Calculated properties

DFT (r2SCAN) predicts that Cr replacing Fe ($\mathrm{Cr_{Fe}}$) in FeMnCaSi$_{2}$ (space group I$\bar{4}$m2) (1-in-5 replacement) has a density of states within about 0.4 eV of the Fermi level of 0.500 states/eV per atom, a spin polarisation near the Fermi level of -17.30 %, a net spin moment of the cell of 21.21 μB and a largest spin moment on one atom of 2.801 μB.